crystal & space group & system & method & remark & smallest-magnitude principal value of the ¹H hyperfine tensor [MHz] & intermediate-magnitude principal value of the ¹H hyperfine tensor [MHz] & largest-magnitude principal value of the ¹H hyperfine tensor [MHz] \\
\hline
polar orthorhombic HfO$_2$ & Pca2$_1$ & H–H defect pair (H$_{i}$–H$_{i}$), charge +1, spin 1/2, about C1 symmetry, nucleus: H with 1 O at 1.04 Å and 2 Hf at 2.30 to 2.50 Å, part of the defect and with the most spin & HSE06 & this charge is never the stable one; the electron may be partly the host's own & 20.9 & 25.0 & 88.3 \\
diamond cubic Si & Fd-3m & Ag on Si's site next to interstitial H, charge +1, spin 1/2, about C1 symmetry, nucleus: H with 1 Si at 1.55 Å and 1 Ag at 1.77 Å, part of the defect, 2.97 Å from the atom with the most spin & HSE06 & - & -4.17 & -11.1 & -13.6 \\
aluminum nitride (AlN) & - & H–N defect pair (H$_{i}$–N$_{i}$), charge -1, spin 1/2, about Cs symmetry, nucleus: H with 1 N at 1.01 Å, part of the defect, 2.81 Å from the atom with the most spin & HSE06 & this charge is never the stable one & 60.1 & 76.2 & 89.0 \\
alpha-Al$_2$O$_3$ & - & Si–H defect pair (Si$_{Al}$–H$_{i}$), charge -1, spin 1/2, about C3 symmetry, nucleus: H with 1 Si at 1.41 Å and 1 Al at 1.77 Å, part of the defect, 1.41 Å from the atom with the most spin & HSE06 & - & 7.95 & 7.95 & 21.7 \\